DFT results

r2SCAN+rVV10 gives polar orthorhombic (Pca21) ZrO2 with Ge on 6.25% of the cation sites, with the dopants filling adjacent cation planes in turn, normal to the polar phase's b axis (stress-free, Zr30Ge2O64 cell) (remark: not checked against measurements) an isotropic aggregate bulk modulus, (KV + KR)/2 of 200 GPa and a shear modulus G (VRH) of 90 GPa.
DFT-LDA gives Hf0.5Zr0.5O2 in the polar orthorhombic (Pca2₁) phase with anion-site N (6.25%) and compensating vacancies on 3.12% of the O sites (fully relaxed, single Hf16Zr16O58N4 SQS) (remark: not checked against measurements; the polar phase is strongly distorted) an isotropic aggregate bulk modulus, (KV + KR)/2 of 201 GPa and a shear modulus G (VRH) of 95 GPa.